DFT results

With r2SCAN, we obtain for LuOs3B2 (space group P6/mmm) a density of 16.18 g/cm³, an energy above competing phases of 83 meV/atom, a cohesive energy of 7.16 eV/atom and a states at Fermi level of 0.44 per eV per atom.
With vdW-DF-cx, we obtain for Nb2S2BrCl (space group P3m1) a density of 5.14 g/cm³ and an energy above competing phases of 42 meV/atom.
With r2SCAN, we obtain for NbReB2 (space group Amm2) a density of 11.80 g/cm³, an energy above competing phases of 107 meV/atom, a cohesive energy of 7.10 eV/atom and a states at Fermi level of 0.41 per eV per atom.
Experimentally, YNbO4 (I41/a) has a density of 5.7 g/cm³ (fergusonite, tetragonal, natural mineral). With r2SCAN, we obtain for tetragonal YNbO4 (space group I41/a) a density of 5.50 g/cm³, an energy above competing phases of -110 meV/atom and a cohesive energy of 7.11 eV/atom.
With r2SCAN, we obtain for Ni$_{2}$Zn$_{3}$ (space group I4/mmm) a density of 8.61 g/cm³, an energy above competing phases of 27 meV/atom, a cohesive energy of 2.95 eV/atom and a states at Fermi level of 0.34 per eV per atom.
Calculations on Ta2B3Se (space group P-3m1) with vdW-DF3-opt2 yield a density of 10.92 g/cm³, an energy above competing phases of 37 meV/atom and a states at Fermi level of 0.32 per eV per atom.
Calculations on GeI$_{4}$Li$_{2}$ (space group Pnma) with r2SCAN yield a density of 4.20 g/cm³, an energy above competing phases of 39 meV/atom and a cohesive energy of 2.61 eV/atom.
With r2SCAN, we obtain for Ni$_{2}$ScZr$_{3}$ (space group Cmmm) a density of 6.55 g/cm³, an energy above competing phases of 43 meV/atom, a cohesive energy of 5.36 eV/atom and a states at Fermi level of 0.81 per eV per atom.
In the lab, Li2TiO3 (C2/c) shows a density of 3.42 g/cm³. With r2SCAN, we obtain for Li2TiO3 (space group Immm) a density of 3.54 g/cm³.
Calculations on GaSe$_{2}$Zn (space group P3m1) with r2SCAN+D4 yield a density of 5.08 g/cm³ and an energy above competing phases of 90 meV/atom.
With r2SCAN, we obtain for Po$_{3}$Sn$_{4}$Te (space group Pm$\bar{3}$m) a density of 7.50 g/cm³, an energy above competing phases of 6 meV/atom, a cohesive energy of 2.89 eV/atom and a states at Fermi level of 0.01 per eV per atom.
In experiments on Rb2Si2O5 (amorphous), the density is 3.275 g/cm³. Calculations on rubidium disilicate (space group C2/c) with r2SCAN+rVV10 yield a density of 3.34 g/cm³, an energy above competing phases of 11 meV/atom and a cohesive energy of 5.59 eV/atom.